Calculated properties

r2SCAN+rVV10 predicts that HexSH adsorbed on bare α-MoO3(010) (non-dissociative adsorption, θ = 0.77 nm⁻²) (remark: the gap nearly closes, so it's sensitive to the cell and method) has a shortest adsorbate-surface S(ads)···O(surf) contact (non-bonded) of 3.22 Å.